Computed values

Within HSE06 + spin-orbit coupling, holes in BaSi2O5 (Pnma) (remark: The holes are so heavy that they may hop rather than move in bands, which the calculation assumes) is found to have a max. power factor/τ (T = 300 K) of 7.5 ×10¹⁰ W/(m K² s).

Within r²SCAN + spin-orbit coupling, Fe4Rh5Cu (P4/mmm) is found to have a magnetocrystalline anisotropy constant of -0.60 MJ/m³ and a magnetocrystalline anisotropy (MCA) of -0.13 meV per magnetic atom.